First-principles data

[r²SCAN+rVV10] C12H14CdI2N2 (C2/c, #15): number of electrons in occupied 2p states per C atom = 2.9, occupied C 2p band centre relative to the VBM = -4.45 eV, number of electrons in occupied 5p states per I atom = 5.6, occupied I 5p band centre relative to the VBM = -0.94 eV
[HSE06] Ca4H6O (P42/nmc, #137): theoretical bandgap energy = 4.2 eV